With rev-vdW-DF2, we obtain for ZrMoTiSe3Te3 (space group No. 8) (remark: doubtful: the cell and its end members may not have kept one structure) an energy of mixing from Mo2TiSe3Te3 and Zr2TiSe3Te3 in the Cm structure of 78.50 meV/atom.